Simulation summary

When Ge incorporated on the La sublattice in A-La2O3 is calculated with G0W0 from r2SCAN + r2SCAN relaxation energies (remark: r2SCAN misplaces the host's 4f levels; the host's gap may be too narrow; not converged with the cell's size; not checked against measurements), the trap level Et − Ev (+/−) is 3.43 eV. We ran ωB97X-D3(BJ) on gaseous Rh(SiH3)(CO)4 (name: tetracarbonyl(silyl)rhodium) and found that its internuclear separation R(Rh–Si) is 2.399 Å, its minimum center–ligand bond length r(Rh–C) is 1.951 Å, its largest Rh–C separation between centre and ligand is 1.982 Å, its θ_min(C–Rh–C) is 97 deg, its largest angle subtended at Rh by two C atoms is 119 deg and its smallest ∠(C–Rh–Si) is 83 deg. We ran transition-state theory with Eckart tunneling on PBE0-D3(BJ)//ωB97X-D3(BJ) on the gas-phase reaction Si(OCH3)3(CH2CH2CH3) + Si(OH)2(OSiH3)2 → Si(OCH3)2(CH2CH2CH3)(OSi(OH)(OSiH3)2) + CH3OH (second reactant: a molecular model of a geminal silanol; surface modeled: silica) (remark: not checked against measurements) and found that its log10 k at 100 °C (high-pressure limit, k in cm³ molecule⁻¹ s⁻¹) is -26.8, its log10 k at 200 °C (high-pressure limit, k in cm³ molecule⁻¹ s⁻¹) is -25.0, its log10 k at 300 °C (high-pressure limit, k in cm³ molecule⁻¹ s⁻¹) is -23.8 and its log10 k at 400 °C (high-pressure limit, k in cm³ molecule⁻¹ s⁻¹) is -22.9. We ran r2SCAN+rVV10 on wurtzite AlN co-doped with Mg (4.17% of cation sites) and Ti (4.17% of cation sites) (fully relaxed, single Al44Mg2Ti2N48 SQS) and found that its volume per cation is 21.04 Å³, its ratio of the c to the a lattice parameter is 1.594 and its average internal cell parameter u, in units of c is 0.3828. When the migration of N(CH3)2 from adsorbed Al(N(CH3)2)(acac) onto the Al/Sc-terminated Al3Sc(111) surface to leave adsorbed Al(acac) (acac: acetylacetonate) is calculated with harmonic transition-state theory on rev-vdW-DF2 (remark: this method missed its lab check on barriers), the lg(k_fwd/s⁻¹) at 200 °C is 2.1, the lg(k_fwd/s⁻¹) at 300 °C is 4.0, the lg(k_fwd/s⁻¹) at 400 °C is 5.3 and the log10 of the reverse rate constant in s⁻¹ at 300 °C, per site at unit coverages is 8.0. We ran r2SCAN on HSE06 geometries on the H interstitial in wurtzite AlN (charge 0, spin 1/2, about C3v symmetry, nucleus: N with 4 Al at 1.88 to 1.92 Å and 1 H at 2.11 Å, 2.11 Å from the atom with the most spin, mean of 3 alike) (remark: this charge is never the stable one; in a test radical the isotropic part was over 25% off the all-electron value) and found that its isotropic hyperfine parameter A_iso of ¹⁴N is 14.6 MHz and its nitrogen-14 anisotropic hyperfine parameter (A∥ − a)/2 is 3.72 MHz. When C (space group Fd-3m) (stretched along [111], otherwise unconstrained) is calculated with DFT (r2SCAN), the dilatation at 13.8% applied strain in tension is 12.6 % and the dilatation at 15% applied strain in tension is 13.4 %. When Te incorporated on the O sublattice in baddeleyite (ZrO2) (O sublattice position coordinated by 4 Zr atoms, mean separation 2.21 Å, total spin magnetization 0 μB (charge state +4), 1 μB (charge state +3)) is calculated with HISS (remark: it has rearranged away from the named sites; one charge is never the lowest (negative U); an unsure charge correction), the configuration-coordinate difference ΔQ between the q = +4 and q = +3 equilibrium geometries is 3.65 amu^½ Å and the maximum displacement of any atom between the q = +4 and q = +3 geometries is 0.26 Å. When an O atom (bonded to 4 In; 2.45 Å from the defect) at an O vacancy holding one H (charge +1; as H on metal; the missing O was bonded to 4 In; nearest metals In at 2.0 Å, In at 2.1 Å, In at 2.4 Å, In at 2.4 Å and In at 3.7 Å) in amorphous In2O3 is calculated with HSE06 on r2SCAN geometries (remark: such values missed their lab check; a learned potential made the glass), the C_Q(¹⁷O) is -2.18 MHz. We ran PBE0-D3(BJ) on the gas-phase reaction AlH2F → AlH + HF and found that its imaginary frequency of the transition state (magnitude) is 1275 cm-1, its length of the breaking Al-H bond in the transition state is 1.733 Å, its length of the breaking Al-F bond in the transition state is 1.928 Å and its F···H distance in the TS geometry (bond making) is 1.186 Å. We ran binary-encounter-Bethe (BEB) theory on Hartree-Fock orbitals with an ωB97M-V threshold on gaseous GaMe(nBu) (name: butyl(methyl)gallium) (remark: not checked against measurements) and found that its total electron impact ionisation cross-section at 50 eV is 16.2 Å², its total electron impact ionisation cross-section at 70 eV is 17.1 Å², its total electron impact ionisation cross-section at 100 eV is 16.5 Å², its total electron impact ionisation cross-section at 200 eV is 13.1 Å², its total electron impact ionisation cross-section at 500 eV is 7.81 Å² and its total electron impact ionisation cross-section at 1000 eV is 4.80 Å². We ran r2SCAN ΔSCF on HSE06 geometries on an O atom (bonded to 1 Si at 1.65 Å and 2 Al at 1.79 to 1.80 Å; 1.6 Å into the amorphous Al2O3 from the interface) in a stack of a-Al2O3-coated a-SiO2 (remark: atoms' shifts narrowly missed their lab check; one small model of the interface) and found that its ΔBE(O 1s) vs. the amorphous Al2O3 interior mean is 1.31 eV.